Simulation summary

Compound, Symmetry, Case, Theory, Remark, Result, experiment
Rb2TeS2, Cmc21, -, DFT-r2SCAN, -, hole conductivity effective mass (directional harmonic mean) 1.575 mₑ, -
KBi2NbO6, "C2/m, no. 12", -, DFT-HSE06, -, wavenumber of the lowest-lying optical phonon at the Brillouin zone centre (negative if imaginary) -44.93 cm⁻¹, -
BaSrAsBr, "R3m, no. 160", -, vdW-DF2, -, E_form -1.77 eV per atom, -
Sc2TiCu3, Cmmm, -, DFT-PBEsol, -, mean atomic volume 15.7 Å³/atom, -
SnSi5C6, "P3m1, no. 156", -, PET-OMat-S (machine-learned potential), -, elastic stiffness constant C44 135.2 GPa; Poisson's ratio (Voigt–Reuss–Hill average) 0.169; empirically estimated Vickers hardness 23.49 GPa; longitudinal wave speed cL in a polycrystal 9.863 km s⁻¹; shear sound speed (polycrystalline) 6.224 km s⁻¹; Debye temperature from elastic constants 905.7 K, -
In3GaN2As2, "Cm, no. 8", +0.5% biaxial strain parallel to (010), PET-MAD-S 1.6+D3(BJ) (machine-learned potential), without LO-TO splitting, highest-frequency Γ mode without LO–TO splitting 533 cm⁻¹, -
Zr2TaSiC4, "P3m1, no. 156", "ε_biax = +3% in the (11-20) plane, all other strains zero", DFT-r2SCAN, without LO-TO splitting, highest-frequency Γ mode without LO–TO splitting 697 cm⁻¹, -
AgBC4N4, "P-43m, no. 215", -, MS0, -, mean atomic volume 18.9 Å³/atom, -
Pt3Cd2Cu, "P-3m1, no. 164", -, DFT-HSE06, without LO-TO splitting, highest-frequency Γ mode without LO–TO splitting 226 cm⁻¹, -
PdCuZn2, Fm-3m, -, DFT-PBEsol, -, wavenumber of the lowest-lying optical phonon at the Brillouin zone centre (negative if imaginary) 134.1 cm⁻¹, -
LiTiPdAl, "F-43m, no. 216", -, vdW-DF-cx, without LO-TO splitting, highest-frequency Γ mode without LO–TO splitting 454 cm⁻¹, -
MoAg2Cu, I4/mmm, -, r2SCAN-L, -, mean atomic volume 15.7 Å³/atom, -
antiperovskite Ca3SnO, "Pm-3m, no. 221", "ε_biax = +1.5% in the (111) plane, all other strains zero", optB88-vdW, without LO-TO splitting, highest-frequency Γ mode without LO–TO splitting 285 cm⁻¹, -
L12 YAl3, -, -, mBEEF, -, mean atomic volume 18.9 Å³/atom, -
NaIrSe2, "P-3m1, no. 164", -, DFT-PBEsol, -, Debye temperature from elastic constants 254.6 K, -
beta-MoGe2, "I4/mmm, no. 139", uniaxially strained by -2.4% along [100], DFT-r2SCAN, -, lattice constant c 8.227 Å; density 8.995 g/cm3; nearest-neighbor distance averaged over all atoms 2.666 Å; minimum first-shell distance around Ge 2.659 Å; longest Ge–X distance (X = first-shell neighbor) 2.784 Å; mean ε_trans 0.554 %, "unstrained MoGe2 (β, I4/mmm): a = 3.313, c = 8.195 Å (X-ray diffraction); unstrained MoGe2 (β, MoSi2 type, I4/mmm): density = 8.91 g/cm³ (X-ray)"
Ca2NiAuN, P4/mmm, -, DFT-r2SCAN, -, cell parameter a 4.996 Å; lattice constant c 3.580 Å; density 6.500 g/cm3; nearest-neighbor distance averaged over all atoms 2.330 Å, -
YAu2Ge2, "I4/mmm, no. 139", -, r2SCAN+rVV10, -, electronic density of states near the Fermi level (within about 0.2 eV) 0.236 states/eV per atom, -
In2Al5P7, "I-4m2, no. 119", -, DFT-r2SCAN, without LO-TO splitting, highest-frequency Γ mode without LO–TO splitting 467 cm⁻¹, -
LuSbO4, "I4_1/a, no. 88", fixed LaSbO4 cell, HISS, without LO-TO splitting, highest-frequency Γ mode without LO–TO splitting 708 cm⁻¹, -
alpha-Zn2V2O7, "C2/c, no. 15", -, DFT-PBEsol, -, calculated bandgap 2.46 eV, -
PtRhAl2, "I4/mmm, no. 139", -, PET-OMat-S (machine-learned potential), -, bulk modulus B 188 GPa, -
HfTeSe, "C2/m, no. 12", at a pressure of 6 GPa, r2SCAN+D3(BJ), -, mean atomic volume 24.6 Å³/atom, -
Ba2SrPbTe2S2, "P2/m, no. 10", -, DFT-r2SCAN, doubtful, hole conductivity effective mass (directional harmonic mean) 0.547 mₑ, -
Cu2HgSiSTe2Se, "Cm, no. 8", -, DFT-HSE06, -, calculated direct band gap 1.125 eV, -
LaTi2InC, "P4/mmm, no. 123", -, DFT-HSE06, -, E_form -0.27 eV per atom, -
SrPbSO6, "P312, no. 149", -, DFT-PBEsol, -, G_VRH 41.28 GPa; isotropic Young's modulus in the Voigt–Reuss–Hill (VRH) scheme 108.7 GPa; elastic stiffness constant C11 211.6 GPa; elastic stiffness constant C12 122.8 GPa; elastic stiffness constant C13 48.49 GPa, -
MoCu2, "Fd-3m, no. 227", fixed MoNi2 cell, DFT-r2SCAN, -, electronic density of states near the Fermi level (within about 0.2 eV) 0.770 states/eV per atom; direction-averaged ωp 4.492 eV, -
NaAg2ScCl6, "R-3, no. 148", -, r2SCAN+D3(BJ)-ATM, -, εs 9.8, -
BeAl2Te3Se, "P1, no. 1", -, OFR2, -, E_form -0.57 eV per atom, -
Pd2AgGa2, "P-3m1, no. 164", -, PET-OMat-S (machine-learned potential), -, mean atomic volume 17.6 Å³/atom, -
Sn2PtS4Se2, "C2/m, no. 12", -0.5% biaxial strain parallel to (100), r2SCAN50, -, calculated bandgap 3.17 eV, -